Simulation summary

* aqueous-phase H₂SO₅ oxidation of the Si-Si bond in Si(OH)F-Si on a silicon (100) surface modeled by an edge of a ten-atom silicon cage with H termination, stepwise oxidation mechanism, with 3 additional explicit waters, etchant as a preformed complex at 1 M: ωB97M-V/SMD//B3LYP-D4 (remark: this method missed its lab check) Gibbs free energy of the reactant complex relative to the separated reactants at 25 °C 17.3 kJ/mol, Gibbs free energy of the first transition state (Si-O bond formation and H transfer) relative to the separated reactants at 25 °C 61.0 kJ/mol, Gibbs free energy of the intermediate (adduct) relative to the separated reactants at 25 °C 56.6 kJ/mol, Gibbs energy at 25 °C of the second activated complex (formation of Si–O, scission of Si–Si and O–O, transfer of hydrogen) taking the separated reactants as zero 70.2 kJ/mol, ΔG of the product complex vs. separated reactants (25 °C) -511.0 kJ/mol
* F⁻ attack on SiH(SiH₃)₂–H (molecular model of silicon) in water with rupture of the Si–H bond, 6 added explicit waters, c(etchant) = 1 mol/L, along the associative path: LC-ωPBE-D3(BJ)/SMD//B3LYP-D4 (remark: this method missed its lab check) Gibbs free energy of the reactant complex relative to the separated reactants at 25 °C 19.7 kJ/mol, Gibbs free energy of the first transition state (Si-F bond formation) relative to the separated reactants at 25 °C 61.1 kJ/mol, Gibbs free energy of the intermediate (adduct) relative to the separated reactants at 25 °C 57.8 kJ/mol, free energy of the second transition state (Si–H bond breaking and hydrogen transfer) with respect to the isolated reactants at 25 °C 110.4 kJ/mol, ΔG of the product complex vs. separated reactants (25 °C) -10.0 kJ/mol
* wet-etch step in which aqueous OH⁻ and N(CH₃)₄⁺ together break the Ge-Si bond of the SiGe model GeH(SiH₃)(OH)-SiH₃, with 3 extra waters treated explicitly, 1 mol L⁻¹ preassembled etchant, direct pathway involving no adduct: PBE0-D3(BJ)/SMD//B3LYP-D4 (remark: this method missed its lab check) Gibbs free energy of the reactant complex relative to the separated reactants at 25 °C 0.2 kJ/mol, TS1 Gibbs energy minus the sum of the isolated reactant Gibbs energies (Ge-O formation, Ge-Si scission, T = 25 °C) 86.5 kJ/mol, free energy at 25 °C of the bond-cleaved intermediate with a new group on the centre, relative to the isolated reactants 68.8 kJ/mol, free energy of the hydrogen-transfer transition state TS2 with respect to the isolated reactants at 25 °C 79.4 kJ/mol, ΔG of the product complex vs. separated reactants (25 °C) 6.1 kJ/mol
* aqueous oxidation of the Si-H bond of Si(OSiH₃)₃-H (a cluster model of silicon's native oxide) by Cl₂, oxidation in a single elementary step, 1 molar etchant, 3 more waters included explicitly: ωB97M-V/C-PCM//B3LYP-D4 (remark: this method missed its lab check) Gibbs free energy of the reactant complex relative to the separated reactants at 25 °C 42.1 kJ/mol, Gibbs energy of the transition state relative to the separated reactants (Si-O forms, H-Cl forms, Si-H breaks, Cl-Cl breaks and H transfer, 25 °C) 54.3 kJ/mol, ΔG of the product complex vs. separated reactants (25 °C) -291.5 kJ/mol
* Si-Si bond oxidation of Si(OH)₃-Si(OH)₃ (silicon cluster model) by HO₂⁻ in aqueous solution, microsolvated by 3 additional H2O, c(etchant) = 1 mol/L, oxidation in multiple steps: ωB97M-V/SMD//B3LYP-D4 (remark: this method missed its lab check) Gibbs free energy of the reactant complex relative to the separated reactants at 25 °C -14.8 kJ/mol, Gibbs free energy of the first transition state (Si-O bond formation and H transfer) relative to the separated reactants at 25 °C 5.1 kJ/mol, intermediate Gibbs free energy w.r.t. reactants at infinite separation (unbroken bond, 25 °C) -7.9 kJ/mol, Gibbs free energy of TS2 (Si–O bond formation, Si–Si and O–O bond cleavage, 2 H transfers) relative to the separated reactants at 25 °C 10.4 kJ/mol, ΔG of the product complex vs. separated reactants (25 °C) -620.9 kJ/mol
* the aqueous cleavage of the B-O bond of B(OH)2-OSi(OH)3 (a cluster model of borosilicate glass) by OH⁻, 2 further explicit waters, etchant at 1 mol/L, associative path: ωB97M-V/SMD//B3LYP-D4 (remark: this method missed its lab check) Gibbs free energy of the reactant complex relative to the separated reactants at 25 °C -37.5 kJ/mol, Gibbs free energy of the first transition state (B-O bond formation) relative to the separated reactants at 25 °C 6.3 kJ/mol, relative Gibbs energy of intermediate 1 (adduct, 25 °C, separated reactants = 0) 5.0 kJ/mol, Gibbs free energy of the second intermediate (adduct) relative to the separated reactants at 25 °C -41.1 kJ/mol, ΔG(TS3, B–O cleavage) vs. separated reactants at 25 °C 7.7 kJ/mol, ΔG of the product complex vs. separated reactants (25 °C) -32.3 kJ/mol
* Sn-N scission by OH⁻ at an oxidized Sn nitride surface (aqueous, cluster model Sn(OH)₃-NHSn(OH)₃), hydrolysis in 1 M etchant with 3 extra explicit solvent waters: ωB97M-V/C-PCM//B3LYP-D4 (remark: this method missed its lab check; includes the metal's uptake of water; the metal may hold too few waters; forms with a further bridge, which can be much lower, were left out) Gibbs free energy of the reactant complex relative to the separated reactants at 25 °C -169.4 kJ/mol, relative Gibbs free energy of the Sn–N cleavage TS at 25 °C (separated reactants = 0) -109.5 kJ/mol, ΔG of the product complex vs. separated reactants (25 °C) -171.1 kJ/mol
* H₃PO₄-mediated Nb–O bond scission in the Nb₂O₅ model cluster NbO(OH)₂-ONbO(OH)₂ in water, explicit solvation by 3 further H2O, 1 mol dm⁻³ etchant, mechanism in which the metal first coordinates the new ligand: ωB97M-V/C-PCM//B3LYP-D4 (remark: this method missed its lab check; includes the metal's uptake of water; the metal may hold too few waters; forms with a further bridge, which can be much lower, were left out) Gibbs free energy of the reactant complex relative to the separated reactants at 25 °C -45.5 kJ/mol, Gibbs free energy of the first transition state (Nb-O bond formation) relative to the separated reactants at 25 °C -38.0 kJ/mol, free energy at 25 °C of the intermediate with the bond unbroken and a new non-aqua ligand on the metal centre, relative to the isolated reactants -80.5 kJ/mol, Gibbs free energy of TS2 (Nb–O bond cleavage) relative to the separated reactants at 25 °C -48.7 kJ/mol, ΔG of the product complex vs. separated reactants (25 °C) -64.0 kJ/mol
* aqueous-phase hydrolysis of the In-As linkage by water in the In(OH)₂(H₂O)-AsH₂ cluster representing InAs, microsolvated by 3 additional waters, hydrolysis in pure water: DLPNO-CCSD(T)/CBS//B3LYP-D4 plus ωB97M-V/SMD solvation (remark: this method missed its lab check; includes the metal's uptake of water; the metal may hold too few waters) Gibbs free energy of the reactant complex relative to the separated reactants at 25 °C -0.4 kJ/mol, Gibbs free energy of TS2 (In–As bond cleavage) relative to the separated reactants at 25 °C 52.8 kJ/mol, ΔG of the product complex vs. separated reactants (25 °C) 41.1 kJ/mol
* the aqueous cleavage of the Sc-N bond of Sc(OH)F(H2O)-NHSc(OH)2(H2O) (a cluster model of ScN) by acid hydrolysis with H3O⁺, 3 further explicit waters, etchant at 1 mol/L, hydrolysis: r2SCAN-D4/SMD//B3LYP-D4 (remark: this method missed its lab check; includes the metal's uptake of water; the metal may hold too few waters; forms with a further bridge, which can be much lower, were left out) Gibbs free energy of the reactant complex relative to the separated reactants at 25 °C -120.1 kJ/mol, ΔGTS (relative to separated reactants, Sc-N breaking, H transfer, T = 25 °C) -70.3 kJ/mol, ΔG of the product complex vs. separated reactants (25 °C) -179.7 kJ/mol
* breaking of the Si–N bond in the SiCN model compound Si(CH₂SiH₃)(OH)₂-NHSiH₃ by HF combined with HCl under aqueous conditions, with 3 extra water molecules treated explicitly, 1 mol L⁻¹ preassembled etchant, via an associative pathway: PBE0-D3(BJ)/SMD//B3LYP-D4 (remark: this method missed its lab check) Gibbs free energy of the reactant complex relative to the separated reactants at 25 °C -2.6 kJ/mol, Gibbs free energy of the first transition state (Si-F bond formation) relative to the separated reactants at 25 °C 29.4 kJ/mol, Gibbs free energy of the intermediate (adduct) relative to the separated reactants at 25 °C -9.6 kJ/mol, Gibbs free energy of TS2 (Si–N bond cleavage) relative to the separated reactants at 25 °C -5.0 kJ/mol, ΔG of the product complex vs. separated reactants (25 °C) -74.8 kJ/mol
* the aqueous cleavage of the W-O bond of WO2(OH)-OWO2OH (a cluster model of WO3) by F⁻, 6 further explicit waters, etchant at 1 mol/L, a path on which the metal first binds the new group: r2SCAN-D4/SMD//B3LYP-D4 (remark: this method missed its lab check; includes the metal's uptake of water; the metal may hold too few waters; forms with a further bridge, which can be much lower, were left out) Gibbs free energy of the reactant complex relative to the separated reactants at 25 °C -86.8 kJ/mol, Gibbs free energy of the first transition state (W-F bond formation) relative to the separated reactants at 25 °C -63.6 kJ/mol, free energy at 25 °C of the intermediate with the bond unbroken and a new non-aqua ligand on the metal centre, relative to the isolated reactants -108.4 kJ/mol, Gibbs free energy of TS2 (W–O bond cleavage) relative to the separated reactants at 25 °C -64.9 kJ/mol, ΔG of the product complex vs. separated reactants (25 °C) -84.4 kJ/mol
* the aqueous cleavage of the Si-O bond of Si(OH)2F-OSiH3 (a cluster model of SiO2) by F⁻, no further explicit waters, etchant at 1 mol/L, associative path: ωB97M-V/SMD//B3LYP-D4 (remark: this method missed its lab check; with so few waters the separated reactants lie too high, so the etchant seems too reactive) Gibbs free energy of the reactant complex relative to the separated reactants at 25 °C -49.4 kJ/mol, Gibbs free energy of the first transition state (Si-F bond formation) relative to the separated reactants at 25 °C -31.9 kJ/mol, Gibbs free energy of the intermediate (adduct) relative to the separated reactants at 25 °C -80.5 kJ/mol, Gibbs free energy of TS2 (Si–O bond cleavage) relative to the separated reactants at 25 °C -10.1 kJ/mol, ΔG of the product complex vs. separated reactants (25 °C) -42.7 kJ/mol
* cleavage of the Si–Si bond in the Si cluster model SiF₃-SiH₂OH by aqueous HF₂⁻, 3 added explicit waters, c(etchant) = 1 mol/L, along the associative path: PBE0-D3(BJ)/SMD//B3LYP-D4 (remark: this method missed its lab check) Gibbs free energy of the reactant complex relative to the separated reactants at 25 °C 11.5 kJ/mol, Gibbs free energy of the first transition state (Si-F bond formation) relative to the separated reactants at 25 °C 12.3 kJ/mol, relative Gibbs energy of intermediate 1 (adduct, 25 °C, separated reactants = 0) -24.7 kJ/mol, ΔG(TS2, Si–F formation + H transfer) vs. separated reactants at 25 °C 4.0 kJ/mol, Gibbs free energy of the second intermediate (adduct) relative to the separated reactants at 25 °C -2.9 kJ/mol, ΔG_TS3 relative to the separated reactants, Si-Si cleavage, 25 °C 45.5 kJ/mol
* H₂O₂-mediated cleavage of the Si-N bond of the silicon nitride cluster model Si(NH₂)₃-N(SiH₃)₂ in water, the O-O bond of H₂O₂ staying intact, 3 added explicit waters, c(etchant) = 1 mol/L, along the associative path: LC-ωPBE-D3(BJ)/SMD//B3LYP-D4 (remark: this method missed its lab check) Gibbs free energy of the reactant complex relative to the separated reactants at 25 °C 13.1 kJ/mol, Gibbs free energy of the first transition state (Si-O bond formation) relative to the separated reactants at 25 °C 54.5 kJ/mol, relative Gibbs energy of intermediate 1 (adduct, 25 °C, separated reactants = 0) -4.2 kJ/mol, free energy of the hydrogen-transfer transition state TS2 with respect to the isolated reactants at 25 °C 15.0 kJ/mol, Gibbs free energy of the second intermediate (adduct) relative to the separated reactants at 25 °C -1.5 kJ/mol, relative Gibbs energy of TS3 at 25 °C (Si-O bond formation and H transfer, separated reactants = 0) 39.5 kJ/mol
* the aqueous cleavage of the Ge-O bond of Ge(SiH3)3-OH (a cluster model of SiGe) by water, 3 further explicit waters, in pure water, direct path with no adduct: ωB97M-V/C-PCM//B3LYP-D4 (remark: this method missed its lab check) Gibbs free energy of the reactant complex relative to the separated reactants at 25 °C 15.5 kJ/mol, G(TS) − G(separated reactants) at 25 °C for forming Ge-O, breaking Ge-O and transferring 4 H 109.0 kJ/mol, ΔG of the product complex vs. separated reactants (25 °C) 13.2 kJ/mol
* cleavage of the Si–Ge bond by aqueous F⁻ in the Si(GeH₃)(OH)F-GeH₃ cluster model of SiGe, 3 added explicit waters, c(etchant) = 1 mol/L, along the associative path: PBE0-D3(BJ)/SMD//B3LYP-D4 (remark: this method missed its lab check) Gibbs free energy of the reactant complex relative to the separated reactants at 25 °C 14.4 kJ/mol, relative Gibbs energy of intermediate 1 (adduct, 25 °C, separated reactants = 0) 8.3 kJ/mol, Gibbs free energy of TS2 (Si–Ge bond cleavage) relative to the separated reactants at 25 °C 32.9 kJ/mol, G(INT2) − G(separated reactants) at 25 °C (bond broken, new group on the center) 16.5 kJ/mol, ΔG(TS3, H transfer) vs. separated reactants at 25 °C 17.8 kJ/mol, ΔG of the product complex vs. separated reactants (25 °C) -71.8 kJ/mol
* cleavage of the Si–Si bond in the Si cluster model SiF₃-SiH(SiH₃)₂ by aqueous HF₂⁻, 3 added explicit waters, c(etchant) = 1 mol/L, along the associative path: LC-ωPBE-D3(BJ)/SMD//B3LYP-D4 (remark: this method missed its lab check) Gibbs free energy of the reactant complex relative to the separated reactants at 25 °C 30.0 kJ/mol, relative Gibbs energy of intermediate 1 (adduct, 25 °C, separated reactants = 0) -19.7 kJ/mol, ΔG(TS2, Si–F formation + H transfer) vs. separated reactants at 25 °C 13.4 kJ/mol, Gibbs free energy of the second intermediate (adduct) relative to the separated reactants at 25 °C -2.0 kJ/mol, Gibbs energy of the third transition state relative to the separated reactants (Si-Si breaks and 2 H transfers, 25 °C) 48.4 kJ/mol, ΔG of the product complex vs. separated reactants (25 °C) -124.8 kJ/mol
* the aqueous cleavage of the Si-N bond of Si(NH2)2(OH)-NH2 (a cluster model of silicon nitride) by H2F3⁻, 3 further explicit waters, etchant at 1 mol/L, associative path: LC-ωPBE-D3(BJ)/SMD//B3LYP-D4 (remark: this method missed its lab check) Gibbs free energy of the reactant complex relative to the separated reactants at 25 °C -2.0 kJ/mol, Gibbs free energy of the first transition state (Si-F bond formation) relative to the separated reactants at 25 °C 12.9 kJ/mol, relative Gibbs energy of intermediate 1 (adduct, 25 °C, separated reactants = 0) -41.5 kJ/mol, Gibbs free energy of the second intermediate (adduct) relative to the separated reactants at 25 °C -37.7 kJ/mol, Gibbs free energy of TS2 (Si–N bond cleavage) relative to the separated reactants at 25 °C -18.4 kJ/mol, ΔG of the product complex vs. separated reactants (25 °C) -90.6 kJ/mol
* Ge-Si bond oxidation in an aqueous medium with HO₂⁻ as the oxidant (SiGe represented by a Ge(SiH₃)(OH)F-SiH₃ cluster), microsolvated by 3 additional H2O, c(etchant) = 1 mol/L, oxidation in multiple steps: ωB97M-V/C-PCM//B3LYP-D4 (remark: this method missed its lab check) Gibbs free energy of the reactant complex relative to the separated reactants at 25 °C -8.4 kJ/mol, Gibbs free energy of the first intermediate (bond intact) relative to the separated reactants at 25 °C -27.9 kJ/mol, free-energy change at 25 °C from the separated reactants to the second intermediate (in which the bond is broken and the site left vacant) -47.4 kJ/mol, Gibbs energy of the third transition state relative to the separated reactants (Ge-O forms, O-O breaks and H transfer, 25 °C) -4.7 kJ/mol, ΔG of the product complex vs. separated reactants (25 °C) -496.7 kJ/mol
* Si-H bond oxidation of SiH₃-H by H₂O₂/HCl in water, 3 extra waters included explicitly, relative to the preassociated etchant at 1 M, single-step oxidation path: LC-ωPBE-D3(BJ)/SMD//B3LYP-D4 (remark: this method missed its lab check) Gibbs free energy of the reactant complex relative to the separated reactants at 25 °C 27.6 kJ/mol, free-energy barrier relative to infinitely separated reactants, Si-O forms, H-O forms, Si-H breaks, O-O breaks, H transfer, 25 °C 166.2 kJ/mol, ΔG of the product complex vs. separated reactants (25 °C) -412.5 kJ/mol
* H₃PO₄-mediated Mo–O bond scission in the MoO₃ model cluster MoO₂(OH)-OMoO₂OH in water, explicit solvation by 4 further H2O, 1 mol dm⁻³ etchant, mechanism in which the metal first coordinates the new ligand: ωB97M-V/C-PCM//B3LYP-D4 (remark: this method missed its lab check; includes the metal's uptake of water; the metal may hold too few waters; forms with a further bridge, which can be much lower, were left out) Gibbs free energy of the reactant complex relative to the separated reactants at 25 °C 0.5 kJ/mol, Gibbs free energy of the first transition state (Mo-O bond formation) relative to the separated reactants at 25 °C -0.7 kJ/mol, free energy of intermediate 1 (bond not yet cleaved, new ligand other than water bound to the metal) at 25 °C with respect to the separated reactants -39.4 kJ/mol, free energy of the hydrogen-transfer transition state TS2 with respect to the isolated reactants at 25 °C -5.2 kJ/mol, G(INT2) − G(separated reactants) at 25 °C (bond intact, new non-aqua ligand on the metal) -15.9 kJ/mol, ΔG(TS3, Mo–O cleavage) vs. separated reactants at 25 °C 18.8 kJ/mol
* aluminum silicate model compound Si(OH)₃-OAl(OH)₂(H₂O) undergoing H₃PO₄-facilitated Si–O hydrolysis in water, 3 added explicit waters, c(etchant) = 1 mol/L, along the associative path: PBE0-D3(BJ)/SMD//B3LYP-D4 (remark: this method missed its lab check; includes the metal's uptake of water; the metal may hold too few waters; forms with a further bridge, which can be much lower, were left out) Gibbs free energy of the reactant complex relative to the separated reactants at 25 °C -27.2 kJ/mol, Gibbs free energy of the first transition state (Si-O bond formation and H transfer) relative to the separated reactants at 25 °C 42.7 kJ/mol, Gibbs free energy of the second intermediate (adduct) relative to the separated reactants at 25 °C 28.5 kJ/mol, ΔG(TS3, Si–O cleavage) vs. separated reactants at 25 °C 35.7 kJ/mol
* breaking of the Si–H bond in SiF₃-H by HF plus H₃O⁺ in water, with 3 extra water molecules treated explicitly, 1 mol L⁻¹ preassembled etchant, via an associative pathway: PBE0-D3(BJ)/SMD//B3LYP-D4 (remark: this method missed its lab check) Gibbs free energy of the reactant complex relative to the separated reactants at 25 °C 31.5 kJ/mol, Gibbs energy of the first transition state relative to the separated reactants (Si-F forms, Si-O forms and H transfer, 25 °C) 72.5 kJ/mol, Gibbs free energy of the intermediate (adduct) relative to the separated reactants at 25 °C 62.3 kJ/mol, free energy of the second transition state (Si–H bond breaking and hydrogen transfer) with respect to the isolated reactants at 25 °C 79.5 kJ/mol, ΔG of the product complex vs. separated reactants (25 °C) -35.1 kJ/mol
* the aqueous cleavage of the In-P bond of In(OH)2(H2O)-PH2 (a cluster model of InP) by HCl, 3 further explicit waters, etchant at 1 mol/L, its parts already together, a path on which the metal first binds the new group: ωB97M-V/C-PCM//B3LYP-D4 (remark: this method missed its lab check; includes the metal's uptake of water; the metal may hold too few waters) Gibbs free energy of the reactant complex relative to the separated reactants at 25 °C -69.0 kJ/mol, TS1 Gibbs energy minus the sum of the isolated reactant Gibbs energies (In-Cl formation, In-O scission, T = 25 °C) -66.7 kJ/mol
* Si-Si oxidation step for Si in HCl/H₂O₂/H2O solution (cluster model: SiH₂F-SiH₃), 3 extra waters included explicitly, relative to the preassociated etchant at 1 M, single-step oxidation path: r2SCAN-D4/SMD//B3LYP-D4 (remark: this method missed its lab check) Gibbs free energy of the reactant complex relative to the separated reactants at 25 °C 23.0 kJ/mol, transition-state Gibbs free energy relative to separated reactants, formation of 3 Si-O bonds with Si-Si and O-O cleavage and 2 H transfers at 25 °C 55.8 kJ/mol, ΔG of the product complex vs. separated reactants (25 °C) -508.9 kJ/mol
* aqueous F⁻ attack on the Si-H bond of Si(SiH₃)F₂-H, a cluster model of silicon, in the presence of NH₄⁺, with 3 extra water molecules treated explicitly, 1 mol L⁻¹ preassembled etchant, via an associative pathway: PBE0-D3(BJ)/SMD//B3LYP-D4 (remark: this method missed its lab check) Gibbs free energy of the reactant complex relative to the separated reactants at 25 °C 31.7 kJ/mol, Gibbs energy of the first transition state relative to the separated reactants (Si-F forms and Si-O forms, 25 °C) 62.6 kJ/mol, Gibbs free energy of the intermediate (adduct) relative to the separated reactants at 25 °C 22.6 kJ/mol, G_rel of TS2 (Si-H scission, 3 H transfers, T = 25 °C, isolated reactants as zero) 66.0 kJ/mol, ΔG of the product complex vs. separated reactants (25 °C) -94.7 kJ/mol
* HO₂⁻-induced Si–O scission in Si(OH)F₂-OSi(OH)₃ (a cluster mimicking SiO₂) in aqueous medium via a pathway that preserves the reagent's O–O bond, 3 added explicit waters, c(etchant) = 1 mol/L, along the associative path: r2SCAN-D4/SMD//B3LYP-D4 (remark: this method missed its lab check) Gibbs free energy of the reactant complex relative to the separated reactants at 25 °C -52.5 kJ/mol, Gibbs free energy of the first transition state (Si-O bond formation and H transfer) relative to the separated reactants at 25 °C -21.6 kJ/mol, relative Gibbs energy of intermediate 1 (adduct, 25 °C, separated reactants = 0) -48.2 kJ/mol, Gibbs free energy change ΔG on going from the separated reactants to the second TS (Si–O bond formation) at 25 °C -5.4 kJ/mol, Gibbs free energy of the second intermediate (adduct) relative to the separated reactants at 25 °C -15.0 kJ/mol, Gibbs free energy of TS3 (3 H transfers) relative to the separated reactants at 25 °C 2.5 kJ/mol
* aqueous-phase hydrolysis of the Zr-O linkage by water in the Zr(OH)F₂-OZr(OH)₃ cluster representing ZrO₂, microsolvated by 3 additional waters, hydrolysis in pure water: LC-ωPBE-D3(BJ)/SMD//B3LYP-D4 (remark: this method missed its lab check; includes the metal's uptake of water; the metal may hold too few waters; forms with a further bridge, which can be much lower, were left out) Gibbs free energy of the reactant complex relative to the separated reactants at 25 °C -102.8 kJ/mol, relative Gibbs free energy of the Zr–O cleavage TS at 25 °C (separated reactants = 0) -50.5 kJ/mol, ΔG of the product complex vs. separated reactants (25 °C) -67.0 kJ/mol
* Si–O bond cleavage in water of the SiON model cluster Si(NH₂)₂(OH)–OSiH₃ by HF₂⁻ accompanied by NH₄⁺, with 3 extra water molecules treated explicitly, 1 mol L⁻¹ preassembled etchant, via an associative pathway: ωB97M-V/SMD//B3LYP-D4 (remark: this method missed its lab check) Gibbs free energy of the reactant complex relative to the separated reactants at 25 °C 11.1 kJ/mol, Gibbs free energy of the first transition state (Si-F bond formation) relative to the separated reactants at 25 °C 33.7 kJ/mol, relative Gibbs energy of intermediate 1 (adduct, 25 °C, separated reactants = 0) -32.4 kJ/mol, free energy of the hydrogen-transfer transition state TS2 with respect to the isolated reactants at 25 °C 9.8 kJ/mol, Gibbs free energy of the second intermediate (adduct) relative to the separated reactants at 25 °C -29.8 kJ/mol, relative Gibbs energy of the third transition state (Si-F bond formation, 25 °C, separated reactants = 0) -13.0 kJ/mol
* the aqueous oxidation of the Ge-Ge bond of Ge(OH)2-Ge on an edge of a ten-atom cage cut from germanium and capped with H, as on a (100) face (a cluster model of germanium) by peracetic acid, 3 further explicit waters, etchant at 1 mol/L, multistep oxidation: r2SCAN-D4/SMD//B3LYP-D4 (remark: this method missed its lab check) Gibbs free energy of the reactant complex relative to the separated reactants at 25 °C 13.0 kJ/mol, free energy of activation from the separated reactants to the first transition state at 25 °C (Ge–O bond formation with 2 hydrogen transfers) 59.0 kJ/mol, relative Gibbs energy of intermediate 1 (adduct, 25 °C, separated reactants = 0) 54.2 kJ/mol, free energy of the hydrogen-transfer transition state TS2 with respect to the isolated reactants at 25 °C 55.6 kJ/mol, Gibbs free energy of the second intermediate (adduct) relative to the separated reactants at 25 °C 26.8 kJ/mol, Gibbs energy of the third transition state relative to the separated reactants (2 Ge-O bonds form, Ge-Ge breaks and O-O breaks, 25 °C) 44.7 kJ/mol
* combined attack of HF and H₃O⁺ on a Ti(OH)₃-OTi(OH)₃ cluster representing TiO₂ with Ti–O bond rupture in aqueous medium, 1 M pre-complexed etchant, +3 explicit H2O, new metal-ligand bond forms first: PBE0-D3(BJ)/SMD//B3LYP-D4 (remark: this method missed its lab check; includes the metal's uptake of water; the metal may hold too few waters; forms with a further bridge, which can be much lower, were left out) Gibbs free energy of the reactant complex relative to the separated reactants at 25 °C -17.6 kJ/mol, free energy at 25 °C of the intermediate with the bond unbroken and a new non-aqua ligand on the metal centre, relative to the isolated reactants -58.6 kJ/mol, ΔG of the product complex vs. separated reactants (25 °C) -20.3 kJ/mol